Computed values

Formula  Symmetry  Functional  Mean density of states in a window of roughly ±0.4 eV centred on E_F [states/eV per atom]
MgRh4Ge6  I-42m  DFT-r2SCAN  0.204